Computed values

According to r2SCAN+U, trigonal Cs1 I6 Pu1 Sn1 in P312, No. 149 has an on-site magnetic moment m_Pu of 4.93 Bohr magnetons.